{"formula": "Na3Cr2PaSe6", "sg": "C2/m", "xc": "r2SCAN", "band centre from the Fermi level (filled shells, Se 4p) [eV]": -3.52}